{"formula": "La2YTa3O12", "sg": "C2/c", "xc": "HSEsol", "computed electronic band gap Eg with SOC included [eV]": 5.59, "density [g/cm3]": 7.88, "energy relative to the most stable decomposition products [meV/atom]": 18}
{"formula": "Zr7Ca2O16", "sg": "Cm", "xc": "r2SCAN", "density [g/cm3]": 4.92, "E_coh per atom [eV/atom]": 7.22}
{"formula": "hafnium monosulfide (HfS)", "sg": "P63/mmc", "xc": "rev-vdW-DF2", "mean atomic volume [Å³ per atom]": 17.1}
{"formula": "AlGaF6", "sg": "R-3", "xc": "r2SCAN", "density [g/cm3]": 3.94, "energy relative to the most stable decomposition products [meV/atom]": 4, "E_coh per atom [eV/atom]": 4.84}
{"formula": "Zn3Tl2S4", "sg": "Ibam", "xc": "r²SCAN+rVV10", "density [g/cm3]": 6.05, "energy relative to the most stable decomposition products [meV/atom]": 65, "E_coh per atom [eV/atom]": 3.18}
{"formula": "germanium disulfide (GeS2)", "sg": "Cmc21", "case": "bands: hse06, direction: fastest, kelvin: 300, field: 100, length: 50", "xc": "ensemble Monte Carlo (on r²SCAN's valleys corrected by HSE06)", "remark": "with couplings borrowed from higher states", "electron mobility parallel to the electric field (Monte Carlo) [cm²/(V s)]": 250}
{"formula": "PdBe3Te4", "sg": "P-4m2", "case": "temperature: 300", "xc": "r²SCAN+rVV10", "lattice thermal conductivity along the most conductive direction at room temperature (BTE, r2SCAN) [W/m-K]": 27.05, "average LTC at room temperature excluding isotope scattering, from r2SCAN Boltzmann transport calculations [W/m-K]": 23.50, "τ_4ph⁻¹/τ_tot⁻¹ for heat-carrying modes (r2SCAN-BTE, T = 300 K) [%]": 6.8, "thermal-conductivity-weighted median phonon mean free path at room temperature from r2SCAN BTE calculations [nm]": 75.3, "r2SCAN phonon thermal conductivity in the a direction at room temperature from Boltzmann transport theory [W/m-K]": 27.05, "lattice contribution to the thermal conductivity along b at room temperature (Boltzmann transport, r2SCAN meta-GGA) [W/m-K]": 27.05}
{"formula": "Al6Ga4Pb3GeO20", "sg": "C2/m", "xc": "r2SCAN", "density [g/cm3]": 5.77, "energy relative to the most stable decomposition products [meV/atom]": -2, "E_coh per atom [eV/atom]": 5.47}
{"formula": "LiCaPO4", "sg": "P31c", "xc": "r2SCAN", "net magnetization [μB/atom]": 0.00}
{"formula": "Ba3SnO", "sg": "P63/mmc", "xc": "HSEsol", "formation energy from the elements [eV/atom]": -1.53}
{"formula": "Zn7MgO8", "sg": "F-43m", "xc": "r2SCAN", "G-modulus [GPa]": 42, "Young's modulus [GPa]": 115}
{"formula": "AlIn4Cd3", "sg": "I4/mmm", "xc": "r²SCAN+rVV10", "plasma frequency ωp along a [eV]": 9.45, "Drude plasma frequency for E ∥ b [eV]": 9.45, "intraband plasma frequency for c-axis polarisation [eV]": 9.26, "intraband plasma frequency maximised over crystal directions [eV]": 9.45}